Q: What does r²SCAN give for Heusler AlZrCu2?
A: The mass density is 6.82 g/cm³, the E_compound − E_competing phases is 7 meV/atom, the E_coh is 4.66 eV/atom and the DOS at the Fermi level is 0.30 per eV per atom.

Q: What does r2SCAN+rVV10 give for monoclinic YBa5O6 [C2/m, monoclinic]?
A: The mass density is 6.25 g/cm³, the E_compound − E_competing phases is 20 meV/atom, the E_coh is 5.65 eV/atom and the DOS at the Fermi level is 0.16 per eV per atom.

Task: estimate the r²SCAN result for TiTa6W5 [Immm].
Answer: mass density 16.84 g/cm³, E_compound − E_competing phases 13 meV/atom, E_coh 7.74 eV/atom and DOS at the Fermi level 0.80 per eV per atom

Q: What does r²SCAN give for orthorhombic NiFe2B [Pnma, orthorhombic]?
A: The mass density is 7.70 g/cm³, the E_compound − E_competing phases is 72 meV/atom, the E_coh is 5.19 eV/atom and the DOS at the Fermi level is 0.50 per eV per atom.

Q: What does r2SCAN+rVV10 give for orthorhombic HgMg2 [Pnma, orthorhombic]?
A: The mass density is 6.72 g/cm³, the E_compound − E_competing phases is -13 meV/atom, the E_coh is 1.69 eV/atom and the DOS at the Fermi level is 0.33 per eV per atom.

Task: estimate the r²SCAN result for monoclinic RuHoSi2 [P21/m, monoclinic].
Answer: mass density 7.67 g/cm³, E_compound − E_competing phases 9 meV/atom and DOS at the Fermi level 0.38 per eV per atom

Measurements on Ti3P (P42/n) find a density of 4.624 g/cm³ (X-ray).
Task: estimate the r²SCAN result for tetragonal Ti3P [P42/n, tetragonal].
Answer: mass density 4.72 g/cm³, E_compound − E_competing phases -53 meV/atom, E_coh 5.29 eV/atom and DOS at the Fermi level 0.61 per eV per atom

Q: What does r2SCAN+U give for trigonal V2MnBaLi2O8 [P-3, trigonal]?
A: The mass density is 4.15 g/cm³ and the E_compound − E_competing phases is -2 meV/atom.

Task: estimate the r²SCAN result for rhombohedral Eu2SbI [R-3m, rhombohedral].
Answer: mass density 6.13 g/cm³, E_compound − E_competing phases 1 meV/atom and E_coh 3.56 eV/atom

Q: What does rev-vdW-DF2 give for Nb3Se2 [I4/mmm]?
A: The mass density is 7.45 g/cm³, the E_compound − E_competing phases is 23 meV/atom and the DOS at the Fermi level is 0.40 per eV per atom.

Q: What does r²SCAN give for tetragonal Rh6Sr2P5 [I4/mmm, tetragonal]?
A: The mass density is 6.96 g/cm³, the E_compound − E_competing phases is 33 meV/atom, the E_coh is 5.10 eV/atom and the DOS at the Fermi level is 0.40 per eV per atom.

Q: What does r²SCAN give for trigonal In3Y9N2 [P-3m1, trigonal]?
A: The mass density is 5.71 g/cm³, the E_compound − E_competing phases is 41 meV/atom, the E_coh is 4.75 eV/atom and the DOS at the Fermi level is 0.63 per eV per atom.

Q: What does r²SCAN give for orthorhombic Ag2RuSc3 [Cmmm, orthorhombic]?
A: The mass density is 6.71 g/cm³, the E_compound − E_competing phases is 29 meV/atom, the E_coh is 4.42 eV/atom and the DOS at the Fermi level is 0.64 per eV per atom.

Q: What does r²SCAN give for ZrAs [Fm-3m]?
A: The mass density is 6.79 g/cm³, the E_compound − E_competing phases is 65 meV/atom and the DOS at the Fermi level is 0.50 per eV per atom.

Q: What does r2SCAN+rVV10 give for Tl4MgI6 [Im-3m]?
A: The mass density is 5.63 g/cm³, the E_compound − E_competing phases is 87 meV/atom and the E_coh is 2.59 eV/atom.

Q: What does r²SCAN give for rhombohedral Ni9U2Y [R-3m, rhombohedral]?
A: The mass density is 10.98 g/cm³, the E_compound − E_competing phases is -3 meV/atom, the E_coh is 5.03 eV/atom and the DOS at the Fermi level is 0.78 per eV per atom.

Q: What does r²SCAN give for Rh4Sn3As [R3]?
A: The mass density is 10.34 g/cm³, the E_compound − E_competing phases is 142 meV/atom, the E_coh is 4.69 eV/atom and the DOS at the Fermi level is 0.42 per eV per atom.

Q: What does r²SCAN give for cubic PtBiSe [P213, cubic]?
A: The mass density is 11.66 g/cm³, the E_compound − E_competing phases is -22 meV/atom, the E_coh is 3.89 eV/atom and the DOS at the Fermi level is 0.47 per eV per atom.

Q: What does r²SCAN give for orthorhombic In4Te3 [Pnnm, orthorhombic]?
A: The mass density is 6.02 g/cm³, the E_compound − E_competing phases is 13 meV/atom and the E_coh is 2.74 eV/atom.

Q: What does r²SCAN give for La3Dy [I4/mmm]?
A: The mass density is 6.72 g/cm³ and the DOS at the Fermi level is 1.64 per eV per atom.

Task: estimate the r2SCAN+rVV10 result for rhombohedral In4CdP4Se [R3m, rhombohedral].
Answer: mass density 4.94 g/cm³, E_compound − E_competing phases 11 meV/atom and E_coh 3.30 eV/atom

Task: estimate the r2SCAN+rVV10 result for cubic ZrK2TeO6 [Fm-3m, cubic].
Answer: mass density 5.06 g/cm³, E_compound − E_competing phases -70 meV/atom and E_coh 5.09 eV/atom

Task: estimate the r²SCAN result for monoclinic HfSi2O6 [C2/c, monoclinic].
Answer: mass density 4.66 g/cm³, E_compound − E_competing phases 78 meV/atom and E_coh 6.87 eV/atom

Task: estimate the r2SCAN+rVV10 result for monoclinic Cd3SbCl3 [Pm, monoclinic].
Answer: mass density 4.20 g/cm³, E_compound − E_competing phases 96 meV/atom and E_coh 2.38 eV/atom